Si(111), with one H on each top Si atom, etch step (*Si)SiF3 + HCl(g) → *SiH + SiClF3(g) (HCl breaking the last Si-Si back bond; once the site has reacted with 2 HF), 1.15 nm² cell; ωB97M-V//r2SCAN+rVV10 with a CCSD(T) cluster correction (remark: not checked against measurements; other bonds change too; the product probably lies well above its usual form); ΔE_r from isolated reactants to desorbed products: -0.39 eV
gaseous Co(NMe2)2, name: bis(dimethylamido)cobalt; ωB97M-V without VV10//ωB97X-D3(BJ); permanent dipole moment: 0.00 D